Compound & System & Functional & Remark & Result \\
\hline
4-layer stack of InSe in AbbA CaaC AbbA BccB stacking & stacking listed bottom to top, anions in uppercase & rev-vdW-DF2 & not checked against measurements & valence band maximum relative to the vacuum above -5.634 eV; conduction band minimum relative to the vacuum above -5.034 eV \\
2D Ga$_2$Se$_3$ monolayer of the α-In$_2$Se$_3$ structure type & biaxially strained by -2%, initialized in a polar state and then relaxed, six-coordinate metal layer above the four-coordinate one & DFT (r2SCAN) & not checked against measurements & valence band maximum relative to the vacuum above -6.203 eV; conduction band minimum relative to the vacuum above -4.793 eV \\
a 5-layer stack of MoS2 in AbA BcB AbA BcB CbC stacking & sites lettered from the bottom, anions in capitals & DFT (LDA) & not checked against measurements & valence band maximum relative to the vacuum above -5.451 eV; conduction band minimum relative to the vacuum above -4.638 eV \\
untwisted double-layer WSe$_2$ with staggered AbA BcB stacking order & strain: -4% biaxial, stacking order: bottom → top, anions: uppercase & DFT (LDA) & not checked against measurements & valence band maximum relative to the vacuum above -5.235 eV; conduction band minimum relative to the vacuum above -4.068 eV \\
monolayer HfSe2 on a polar monolayer of CuInP2Se6 & √3×√3 on 1×1 cells, rotated by 30°, the polar layer strained to fit, the polar layer's dipole away from HfSe2, which lies on its side without the Cu & rev-vdW-DF2 with spin-orbit coupling & not checked against measurements & valence band maximum relative to the vacuum above (at Γ in the supercell's folded zone) -5.492 eV; share of the valence band maximum on layer 1 from the bottom 0.00 %; share of the valence band maximum on layer 2 from the bottom 100 %; conduction band minimum relative to the vacuum above (at M in the supercell's folded zone) -5.188 eV; share of the conduction band minimum on layer 1 from the bottom 3 %; share of the conduction band minimum on layer 2 from the bottom 97 % \\
untwisted double-layer MoSe$_2$ with staggered AbA BcB stacking order & strain: -1% biaxial, stacking order: bottom → top, anions: uppercase & r²SCAN+rVV10 & not checked against measurements & valence band maximum relative to the vacuum above (at Γ) -5.465 eV; share of the valence band maximum on layer 1 from the bottom 47 %; share of the valence band maximum on layer 2 from the bottom 53 %; conduction band minimum relative to the vacuum above (at 0.55 of the way from Γ to K) -4.024 eV; share of the conduction band minimum on layer 1 from the bottom 58 %; share of the conduction band minimum on layer 2 from the bottom 42 % \\
stack of MoSe2, MoSe2 and WSe2 (bottom to top) in AbA BaB CbC stacking & stacking order: bottom → top, anions: uppercase, in-plane lattices: strained to match & rev-vdW-DF2 & not checked against measurements & valence band maximum relative to the vacuum above -5.173 eV; conduction band minimum relative to the vacuum above -4.137 eV \\
monolayer GeSe (SnS type) & under +2% uniaxial strain along the zigzag direction, armchair lattice constant fixed, relaxed from a polar initial structure & DFT (PBEsol) & not checked against measurements & valence band maximum relative to the vacuum above -4.546 eV; conduction band minimum relative to the vacuum above -3.578 eV \\
single WS$_2$ layer (BcB) between a lower MoS$_2$ layer (AbA) and an upper MoS$_2$ layer (CbC) & stacking order: bottom → top, anions: uppercase, in-plane lattices: strained to match & HSE06 on r²SCAN+rVV10 geometries & not checked against measurements & valence band maximum relative to the vacuum above (at Γ) -5.708 eV; share of the valence band maximum on layer 1 from the bottom 16 %; share of the valence band maximum on layer 2 from the bottom 67 %; share of the valence band maximum on layer 3 from the bottom 17 %; conduction band minimum relative to the vacuum above (at K) -4.270 eV; share of the conduction band minimum on layer 1 from the bottom 100 % \\
monolayer GeS (SnS type) & under -2% uniaxial strain along the armchair direction, zigzag lattice constant fixed, relaxed from a polar initial structure & PBEsol with spin-orbit coupling & not checked against measurements & valence band maximum relative to the vacuum above (at 0.75 of the way from Γ to X) -4.469 eV; conduction band minimum relative to the vacuum above (at 0.80 of the way from Γ to Y) -3.338 eV \\
a parallel bilayer of HfS2 on ZrS2 in AbC AbC stacking & sites lettered from the bottom, anions in capitals, strained to a common lattice & DFT (LDA) & not checked against measurements & valence band maximum relative to the vacuum above -6.393 eV; conduction band minimum relative to the vacuum above -5.567 eV \\
bilayer of WSSe (S-W-Se from the bottom) on MoSSe (Se-Mo-S from the bottom) in AbA BaB stacking & stacking order: bottom → top, anions: uppercase, in-plane lattices: strained to match & HSE06 on r²SCAN+rVV10 geometries & not checked against measurements & valence band maximum relative to the vacuum above (at Γ) -5.043 eV; share of the valence band maximum on layer 1 from the bottom 42 %; share of the valence band maximum on layer 2 from the bottom 58 %; conduction band minimum relative to the vacuum above (at K) -3.643 eV; share of the conduction band minimum on layer 1 from the bottom 100 %; share of the conduction band minimum on layer 2 from the bottom 0.00 % \\